DFT results

(V_O + F) complex near the SiO2/Si0.75Ge0.25(001) interface with Si0.75Ge0.25 coherently strained to Si, 0.4 Å into the amorphous SiO2 from interface 1
functional: TASK
remark: one site in one model; its depth differs with its charge; the same calculation in HSE06 missed its lab check
(+1/0) charge transition level above the VBM of Si0.75Ge0.25: 0.19 eV
(0/-1) charge transition level above the VBM of Si0.75Ge0.25: 0.83 eV

N on Si's site near the interface of pseudomorphic Si0.75Ge0.25 on Si(001), 7.9 Å into the Si0.75Ge0.25 from interface 1, at a site bonded to 1 Ge + 3 Si
functional: r²SCAN
remark: one site in one model; the same calculation in HSE06 missed its lab check
(0/-1) charge transition level above the VBM of Si0.75Ge0.25: 0.35 eV